DFT results

## CsNa4Ba (P-6m2)
PET-MAD-S 1.6 (machine-learned potential) results
volume: 51.1 Å^3/atom

## monoclinic ordered SnS0.5Se0.5 (P2_1/m)
GLLB-SC results
calculated smallest direct gap: 1.301 eV